First-principles data

Hf5Ga3 in I4/mcm, no. 140
functional: DFT (PBEsol)
mass density: 12.07 g/cc
energy above the convex hull of competing phases: 59 meV atom⁻¹
D(EF): 0.99 per eV per atom

scheelite calcium tungstate
functional: r²SCAN+U
mass density: 6.13 g/cc
energy above the convex hull of competing phases: -127 meV atom⁻¹
lab value: density = 6.12 g/cm³ (scheelite, X-ray density)

potassium trichlorostannate in Pm-3m, no. 221
functional: r²SCAN+rVV10
mass density: 2.65 g/cc
energy above the convex hull of competing phases: 113 meV atom⁻¹
cohesion energy: 3.22 eV per atom

SrLaTe2 in P-3m1, no. 164
functional: r2SCAN meta-GGA
mass density: 5.59 g/cc
energy above the convex hull of competing phases: 12 meV atom⁻¹
cohesion energy: 4.49 eV per atom
D(EF): 0.40 per eV per atom

vulcanite copper monotelluride
functional: r²SCAN+rVV10
mass density: 6.99 g/cc
cohesion energy: 3.39 eV per atom
D(EF): 0.355 per eV per atom
lab value: density = 7.09 g/cm³ (orthorhombic, 298 K), cohesive energy = 578 kJ/mol (heats of formation)

CaPb3Te4 in Cmmm
functional: r²SCAN+rVV10
mass density: 7.20 g/cc
energy above the convex hull of competing phases: 14 meV atom⁻¹
cohesion energy: 3.53 eV per atom

Tl2HgSiSe4 in I-42m, no. 121
functional: r2SCAN meta-GGA
mass density: 7.14 g/cc
energy above the convex hull of competing phases: 9 meV atom⁻¹
cohesion energy: 2.91 eV per atom
lab value: density = 7.39 g/cm³ (tetragonal, X-ray density)

Mn2ZnGa in P4/mmm, no. 123
functional: revTPSS
mass density: 7.94 g/cc
D(EF): 0.50 per eV per atom